DFT results

- Ba<sub>6</sub>SSe<sub>3</sub>Te<sub>2</sub> (C2/m, monoclinic), neutral barium vacancy defect (next to 2 S, 3 Se and 1 Te), 36 atoms per supercell: r²SCAN mean outward displacement of first-shell atoms from the defect site 0.206 Å, largest displacement magnitude among host-lattice atoms 0.304 Å
- Ga<sub>9</sub>NAs<sub>8</sub> (P31m, trigonal), neutral gallium vacancy defect (site 2 of 4), 36-atom supercell, referenced to the pure elements: HSE06 (remark: doubtful: it includes the strain energy of another functional's geometry) defect formation enthalpy ΔH<sub>f</sub> 3.62 eV
- yttrium scandium germanide (Y<sub>2</sub>ScGe<sub>2</sub>) (P4/mbm, tetragonal): r2SCAN+D3(BJ) enthalpy of formation -0.98 eV per atom
- Ge<sub>2</sub>BiSb<sub>3</sub>Se<sub>8</sub> (Pm, monoclinic): HSE03 (remark: doubtful: it includes the strain energy of another functional's geometry) energy of mixing ΔE<sub>mix</sub> (reference states: GeBi<sub>2</sub>Se<sub>4</sub> and GeSb<sub>2</sub>Se<sub>4</sub>, both in space group R3m) -0.939 meV per atom
- gallium aluminum arsenide (Ga<sub>4</sub>AlAs<sub>5</sub>) (I-4m2, tetragonal), neutral arsenic vacancy defect (site 1 of 3), 50-atom supercell, referenced to the pure elements: PET-OMat-S (machine-learned potential) defect formation enthalpy ΔH<sub>f</sub> 3.28 eV
- strontium nickel germanide (SrNi<sub>2</sub>Ge) (R-3m, rhombohedral), (11-20) facet, thickness t = 6.1 Å: r²SCAN near-Fermi-level density of states (DOS, window half-width ≈ 0.2 eV) 0.686 states/eV per atom
- cesium scandium sulfide (CsScS<sub>2</sub>) (R3m, rhombohedral): HSE06 unit-cell parameter a 3.871 Å, lattice parameter c 23.96 Å, volumetric mass density 3.878 g/cm³, average nearest-neighbor distance 2.822 Å, minimum interatomic distance 2.627 Å
- intermetallic BaPt<sub>4</sub>In<sub>6</sub> (P-6m2, hexagonal), neutral indium-on-platinum antisite defect (8-fold site), 33-atom supercell, referenced to the pure elements: r²SCAN defect formation enthalpy ΔH<sub>f</sub> 1.18 eV
- intermetallic Fe<sub>3</sub>CoNi<sub>6</sub> (010) surface (P2<sub>1</sub>/m, monoclinic), thickness t = 6.0 Å: WC (remark: doubtful: it includes the strain energy of another functional's geometry) surface formation energy 2.71 J/m²
- Zr<sub>3</sub>GeO (110) surface (Cmcm, orthorhombic), thickness t = 6.7 Å: r²SCAN surface formation energy 1.87 J/m²
- intermetallic SrAg<sub>6</sub>Zn<sub>6</sub> (C2/m, monoclinic), neutral zinc-on-silver antisite defect (site 2 of 3), 26-atom supercell, referenced to the pure elements: GAM (remark: doubtful: it includes the strain energy of another functional's geometry) defect formation enthalpy ΔH<sub>f</sub> -0.11 eV
- iron nickel gallium nitride (Fe<sub>6</sub>NiGaN<sub>2</sub>) (Fm-3m, cubic), neutral nickel-on-gallium antisite defect, 40 atoms per supercell: GGA-PBEsol near-Fermi-level density of states (DOS, window half-width ≈ 0.4 eV) 1.093 states/eV per atom, spin polarisation in the vicinity of the Fermi level -23.51 %, total spin magnetic moment of the cell 40.98 Bohr magnetons, largest single-site spin moment (m<sub>max</sub>) 1.710 Bohr magnetons